r2SCAN+rVV10 run on free-standing (100) slab of monoclinic (P21/c) Hf₀.₅Zr₀.₅O₂ with 7 cation layers, layered order with Hf and Zr each on every other plane, no surface passivation (remark: not checked against measurements) finished: surface stress component parallel to the 5.21 Å lattice vector (positive = tensile) = 1.88 N/m, surface stress perpendicular to the 5.21 Å cell edge (tensile positive) = 1.57 N/m, magnitude of the surface shear stress along the 5.21 Å cell edge = 2.63 N/m